Crystal	Case	Theory	Remark	Binding energy Eb of the carbon 1s level with respect to the vacuum level of the surface without adsorbates (calibrated to one measured line) [eV]
hydroxylated m-HfO2(-111) slab with 2.3 singly coordinated and 2.3 bridge-bonded OH groups per nm² of surface	C atom (in C3H8AlO2; bonded to 3 H and C; one of 2 alike) of the adsorbed product of the step O-AlMe(OiPr)* + H2O → O-Al(OH)(OiPr)* + CH4 (earlier: AlMe2(OiPr) monomer binds at O-H and loses Me as CH4), adsorption density 0.76 nm⁻²	HSE06 ΔSCF on r²SCAN+rVV10 geometries	its lab check passed, but had no case like this; the product may have lower forms	289.80